Calculated properties

r2SCAN+rVV10 run on carbon diselenide (CSe2) [Pa-3], at a pressure of 1 GPa finished: harmonic mean of the directional hole effective masses = 0.962 m_e
rVV10 run on Li7BiO6 [R3], on the lattice of Li7NbO6 (remark: doubtful) finished: harmonic mean of the directional hole effective masses = 3.258 m_e
HSE06 run on NaCaSb [F-43m] (remark: doubtful) finished: harmonic mean of the directional hole effective masses = 1.512 m_e
r2SCAN run on Mg7S5Se2 [R-3m], -1.6% (0001) biaxial strain finished: harmonic mean of the directional hole effective masses = 0.534 m_e, ΔE vs. the undeformed cell = 5.318 meV atom⁻¹, mean in-plane stress (negative in compression) = -2.919 GPa